SnAsTe [P-3m1, #164] | vdW-DF3-opt2 | E_form -0.13 eV atom⁻¹
Y2SnSbTe2 [P-4m2, #115] | r2SCAN+rVV10 | E_form -1.23 eV atom⁻¹
dinickel phosphide (Ni2P) [Fm-3m, #225] | GGA-PBEsol | E_form -0.57 eV atom⁻¹; vs experiment: Ni2P (P-62m): formation enthalpy -0.6385 eV/atom (298 K)
PbSmO(BO3) [Amm2, #38] | GGA-PBEsol | E_form -2.46 eV atom⁻¹
Li4ScH3O2 [R-3m] | r2SCAN+rVV10 | E_form -1.56 eV atom⁻¹
OsPd6Pt9P2 [C2/m, #12] | r²SCAN | E_form -0.17 eV atom⁻¹
Bi3O2SBr3 [P4mm, #99] | r2SCAN+rVV10 | E_form -1.02 eV atom⁻¹
Mg2VN3 [Cc, #9] | r²SCAN | E_form -1.16 eV atom⁻¹
CaMg2Hg [Cmcm, #63] | r²SCAN | E_form -0.33 eV atom⁻¹
LuRh2 Laves phase | r²SCAN | E_form -0.79 eV atom⁻¹
MgPt3O6 [Cmmm] | HSE06 | E_form -1.00 eV atom⁻¹
Li2BaPd2 [P4/mmm, #123] | GGA-PBEsol | E_form -0.41 eV atom⁻¹